Calculated properties

reaction MoO2Br2(g) + 2 H2(g) + 2/3 NH3(g) → Mo(s) + 1/3 N2(g) + 2 HBr(g) + 2 H2O(g)
functional: CCSD(T) with measured sublimation enthalpies
heat of reaction at 298 K (ΔH): -0.18 eV

SnO2 (P42/mnm) with W on 2.08% of the Sn sites (5.7×10²⁰ cm⁻³), periodic array of neutral dopants, at the undoped r2SCAN lattice, no spin-orbit coupling
functional: LAK on r2SCAN geometries
remark: not checked against measurements
calculated mean energy of the majority-spin W d level in the gap (above the valence band edge): 1.42 eV
calculated bottom of the majority-spin W d level in the gap (above the valence band edge): 1.41 eV
calculated top of the majority-spin W d level in the gap (above the valence band edge): 1.42 eV
filling of the majority-spin W d level in the gap: 100 %
share on W of the majority-spin W d level in the gap: 70 %

cyclo-CH(SiCl2)CHCHCHCH adsorbed on the Ni/Si-terminated NiSi(111) surface
functional: r2SCAN+rVV10//rev-vdW-DF2
remark: the same calculation in rev-vdW-DF2 missed its lab check
energy of formation from HCl(g), SiH4(g), CH4(g) and H2(g): 2.28 eV

a vacancy of O at the 180° domain wall on (010) in polar orthorhombic (Pca21) HfO2, with the tetragonal pattern kept and the polar layers in register, charge +1, defect at (0.25, 0.75, 0.25) of the non-polar parent's cell, 3-fold O site, one defect per 53 Å² of wall
functional: PBEsol on r2SCAN+rVV10 geometries
remark: not checked against measurements; a lower form on the path isn't counted; uncorrected for its images' field, which can attract the wall
trapping energy of the defect at the domain wall, positive if attractive: 0.065 eV

a-InGaZnO4, Ga atom (bonded to 4 O; 3.18 Å from the defect) at an O vacancy holding one H (charge +1; as H on metal; the missing O was bonded to 2 Ga and 1 Zn; nearest metals Zn at 2.2 Å, Ga at 2.2 Å, Ga at 2.4 Å, Zn at 2.8 Å and Ga at 3.2 Å)
functional: HSE06 on r2SCAN geometries
remark: such values missed their lab check; a learned potential made the glass
C_Q(⁷¹Ga): -18.9 MHz

adsorbed Si(CH3)(N(C(CH3)(NCH3))(CH3)) on the Ir(111) surface
functional: RPBE//rev-vdW-DF2
remark: the same calculation in rev-vdW-DF2 missed its lab check
energy of formation from CH4(g), NH3(g), SiH4(g) and H2(g): 3.98 eV

bare Al(111) surface, reaction SiMe3(NMe2) → SiMe3* + NMe2* (dissociative adsorption), in-plane supercell area 1.10 nm²
functional: r2SCAN+rVV10
remark: this method missed its lab check on barriers
activation energy from the adsorbed state: 1.42 eV
TS energy vs. separated reactants: 0.78 eV
activation energy of the reverse reaction: 0.81 eV
overall reaction barrier, maximum energy rise from any state to a subsequent state: 1.42 eV

reaction Ta((CH3)3CN)* → Ta* + (CH3)3CN* on N-terminated ε-TaN(10-11)
functional: r2SCAN+rVV10//rev-vdW-DF2
remark: the same calculation in rev-vdW-DF2 missed its lab check; no saddle, and the path may rise further
forward barrier on the proposed reaction coordinate, measured from the adsorbed reactant: 1.14 eV

CGe3Y5 (No. 193), r2SCAN-relaxed structure
functional: HSE06 hybrid DFT
⟨vF⟩: 2.73 ×10⁵ m/s

an isolated pair of neutral Al and Br atoms, lowest electronic state found, spin-unrestricted
functional: scalar-relativistic r2SCAN
net number of unpaired spins at a separation of 1.3 Å: 0.00
net number of unpaired spins at a separation of 1.4 Å: 0.00
net number of unpaired spins at a separation of 1.5 Å: 0.00
net number of unpaired spins at a separation of 1.6 Å: 0.00
net number of unpaired spins at a separation of 1.8 Å: 0.00
net number of unpaired spins at a separation of 2 Å: 0.00

gas-phase reaction Mo(NEt2)6 → Mo(NEt2)5 + NEt2
functional: a collision-limit estimate on PBE0-D3(BJ)
remark: not checked against measurements; a species has a lower, rearranged form; at the collision or kT/h limit
log10 of the upper limit to the high-pressure-limit rate constant (s⁻¹) at 300 °C: 13.1
log10 of the upper limit to the high-pressure-limit rate constant (s⁻¹) at 400 °C: 13.1

monoclinic β polymorph of Ga2O3 (C2/m) with Ga-site Ta doping (site fraction 8.33%, dopant density 3.2×10²¹/cm³), uncharged dopants in a regular array, each next to 6 oxygen atoms, r2SCAN lattice as before doping, SOC ignored
functional: TASK on r2SCAN geometries
remark: not checked against measurements; dopant states pin the Fermi level, so the carrier count is an estimate
Fermi energy measured from the bottom of the conduction band: 1.193 eV